With LAK on r²SCAN geometries, we obtain for an O atom (bonded to 2 In and 2 Zn; 3.26 Å from the defect) at an O vacancy holding two H (charge +2; as one H on metal and a hydroxyl; the missing O was bonded to 2 In, 1 Ga and 1 Zn; nearest metals Ga at 2.0 Å, In at 2.2 Å, Zn at 2.5 Å, In at 2.5 Å and Zn at 3.2 Å) in a-InGaZnO4 (remark: such values missed their lab check; a learned potential made the glass) a NQCC C_Q for ¹⁷O of 2.24 MHz.